Computed values

- In1 Li1 O2 (#160): PET-OMAD-S+D3(BJ) (machine-learned potential) softest optical mode frequency at q = 0 (negative if unstable) -40.36 cm^-1
- WTiO4 (Imm2): r2SCAN softest optical mode frequency at q = 0 (negative if unstable) 115.2 cm^-1
- Hf1 Pt1 S6 Ti1 (#156): r²SCAN+rVV10 softest optical mode frequency at q = 0 (negative if unstable) 22.99 cm^-1
- As1 Bi2 Ga1 In2 (#44): PBEsol (remark: metallic, and in good metals electrons carry most of the heat; the lattice part leaves out scattering by electrons, so may be too high) softest optical mode frequency at q = 0 (negative if unstable) 23.89 cm^-1, orientation-averaged phonon thermal conductivity at 300 K 3.088 W m⁻¹ K⁻¹, direction-averaged lattice contribution to the thermal conductivity at 300 K with every element isotopically pure 3.091 W m⁻¹ K⁻¹
- ordered Sn$_{0.1}$Ge$_{0.1}$Si$_{0.8}$ (#160): PBEsol softest optical mode frequency at q = 0 (negative if unstable) 50.12 cm^-1, orientation-averaged phonon thermal conductivity at 300 K 34.77 W m⁻¹ K⁻¹, κ$_{ph}$(300 K) perpendicular to the c axis 44.47 W m⁻¹ K⁻¹, κ$_{ph}$ ∥ c at 300 K 15.36 W m⁻¹ K⁻¹, direction-averaged lattice contribution to the thermal conductivity at 300 K with every element isotopically pure 38.27 W m⁻¹ K⁻¹
- Bi2 Hg1 In1 P2 (#6): HSE06 softest optical mode frequency at q = 0 (negative if unstable) 48.54 cm^-1
- PdSe6Br2 (P-1): rVV10 softest optical mode frequency at q = 0 (negative if unstable) 47.45 cm^-1
- Cl2 F1 Rb1 (#123), +1% axial strain in the [100] direction: PBEsol softest optical mode frequency at q = 0 (negative if unstable) 48.46 cm^-1
- Cs1 Mg1 P3 Zn3 (#25): PBEsol softest optical mode frequency at q = 0 (negative if unstable) 49.59 cm^-1
- Ba2 Br1 H3 (#164): SOGGA softest optical mode frequency at q = 0 (negative if unstable) 72.62 cm^-1, average ε$_{∞}$ 4.705, n$_{avg}$ (long-wavelength limit, mean over directions) 2.169, birefringence (n$_{e}$ − n$_{o}$) -0.135
- ZrGa2-type TiAl$_{2}$, -1% isotropic strain within the (100) plane: HSE03 softest optical mode frequency at q = 0 (negative if unstable) 222.8 cm^-1
- Hf1 Mg1 N4 Sc2 (#10), uniaxially strained by +3% along [100], zero transverse strain: PET-OMAD-S (machine-learned potential) softest optical mode frequency at q = 0 (negative if unstable) 113.0 cm^-1
- Au2 Pd1 Zn1 (#119), constrained to the NiAu$_{2}$Zn lattice: MACE-MPA-0 (machine-learned potential) softest optical mode frequency at q = 0 (negative if unstable) 96.23 cm^-1
- Al1 Pd2 Pt2 (#12): HSE06 softest optical mode frequency at q = 0 (negative if unstable) 91.34 cm^-1
- Co1 Cu8 (#139): PET-OMat-S (machine-learned potential) softest optical mode frequency at q = 0 (negative if unstable) 145.9 cm^-1
- ordered Mg$_{0.5}$Zn$_{0.5}$O (#160), -3% axial strain in the [11$\bar{2}$0] direction: PBEsol softest optical mode frequency at q = 0 (negative if unstable) 104.5 cm^-1, orientation-averaged phonon thermal conductivity at 300 K 40.72 W m⁻¹ K⁻¹, κ$_{ph}$(300 K) perpendicular to the c axis 46.12 W m⁻¹ K⁻¹, κ$_{ph}$ ∥ c at 300 K 29.93 W m⁻¹ K⁻¹, direction-averaged lattice contribution to the thermal conductivity at 300 K with every element isotopically pure 44.32 W m⁻¹ K⁻¹
- As2 In3 P1 (#139): MACE-MPA-0 (machine-learned potential) softest optical mode frequency at q = 0 (negative if unstable) 31.15 cm^-1
- Ca3AsIBr2 (P4/mmm): SevenNet-0 (machine-learned potential) softest optical mode frequency at q = 0 (negative if unstable) 18.50 cm^-1
- Cu3 V1 (#225): HSE06 softest optical mode frequency at q = 0 (negative if unstable) 176.5 cm^-1
- Al1 Pt5 (#189): PBEsol softest optical mode frequency at q = 0 (negative if unstable) 70.68 cm^-1
- SiO2 (P21/c), -0.75% biaxial strain in the (100) plane: PBEsol softest optical mode frequency at q = 0 (negative if unstable) 19.72 cm^-1, average ε$_{∞}$ 2.280, n$_{avg}$ (long-wavelength limit, mean over directions) 1.510; vs experimental value: unstrained SiO2 (amorphous, fused quartz): refractive index 1.46 (visible); unstrained SiO2 (phase not stated): electronic permittivity 2.3 (from n squared)
- C2 Cr2 Nb1 (#166), +0.75% axial strain in the [1$\bar{1}$00] direction: r2SCAN softest optical mode frequency at q = 0 (negative if unstable) 133.9 cm^-1
- Ba1 Li2 O4 Ti1 (#121), -0.75% axial strain in the [001] direction: PBEsol softest optical mode frequency at q = 0 (negative if unstable) 143.7 cm^-1, average ε$_{∞}$ 3.796, n$_{avg}$ (long-wavelength limit, mean over directions) 1.948, birefringence (n$_{e}$ − n$_{o}$) 0.038
- Ge4 Lu1 Ti1 (#38): r2SCAN softest optical mode frequency at q = 0 (negative if unstable) 90.31 cm^-1
- RhPt3 (Pm-3m): vdW-DF softest optical mode frequency at q = 0 (negative if unstable) 111.2 cm^-1
- Rh1 Y1 Zr2 (#99): PBEsol softest optical mode frequency at q = 0 (negative if unstable) 91.95 cm^-1
- TiMnCoSn (F-43m), +1.5% biaxial strain in the (001) plane: HISS softest optical mode frequency at q = 0 (negative if unstable) 228.4 cm^-1
- fct FePt: HSE06 softest optical mode frequency at q = 0 (negative if unstable) 163.4 cm^-1
- Al1 Cd4 Zn2 (#139): PBEsol softest optical mode frequency at q = 0 (negative if unstable) -50.50 cm^-1
- Y2ScInN4 (P4/mmm), -1.5% biaxial strain in the (001) plane: MACE-MPA-0 (machine-learned potential) softest optical mode frequency at q = 0 (negative if unstable) -217.2 cm^-1
- Cu2GeS3 (Imm2), -2.25% uniaxial strain along [010]: MACE-MPA-0 (machine-learned potential) softest optical mode frequency at q = 0 (negative if unstable) 69.57 cm^-1
- IrB (P63/mmc): PET-OMat-S (machine-learned potential) softest optical mode frequency at q = 0 (negative if unstable) 145.3 cm^-1